Calculations on an O atom (neighbours Ga at 1.92 Å (which has 5 O), Zn at 1.98 Å (5 O), Zn at 1.98 Å (4 O), Ga at 2.14 Å (4 O); 2.7 Å from the defect) at an O vacancy (charge 0; the missing O was bonded to 1 In, 1 Ga and 2 Zn; nearest metals Ga at 1.7 Å, In at 1.9 Å, Zn at 2.0 Å, Zn at 2.6 Å and Ga at 2.8 Å) in amorphous In-Ga-Zn oxide (In:Ga:Zn = 2:1:3) (1 eV broadening, energy scale calibrated to ZnO's measured peak) with r²SCAN with a full core hole (remark: not checked against measurements; a learned potential made the glass; it may ionize in a larger cell) yield an oxygen K-edge photoabsorption cross section at peak 1 of 3 of 0.99 Mb, an O K-edge XANES peak height (absolute cross section, 2nd of 3 peaks) of 0.81 Mb and an O K-edge XANES peak cross-section (peak 3 of 3) of 0.83 Mb.
Calculations on an O atom (neighbours Ga at 1.86 Å (which has 4 O), Zn at 2.01 Å (4 O), Zn at 2.06 Å (4 O), Zn at 2.15 Å (4 O); 2.42 Å from the defect) at an O vacancy (charge +2; the missing O was bonded to 2 Ga and 1 Zn; nearest metals Zn at 1.9 Å, Ga at 2.5 Å, Ga at 2.8 Å, Ga at 2.8 Å and Ga at 3.2 Å) in amorphous Ga-Zn oxide (Ga:Zn = 2:1) (1 eV broadening, energy scale calibrated to ZnO's measured peak) with LAK with a full core hole on r²SCAN geometries (remark: not checked against measurements; a learned potential made the glass) yield an oxygen K-edge photoabsorption cross section at peak 1 of 3 of 1.14 Mb, an O K-edge XANES peak height (absolute cross section, 2nd of 3 peaks) of 1.11 Mb and an O K-edge XANES peak cross-section (peak 3 of 3) of 0.53 Mb.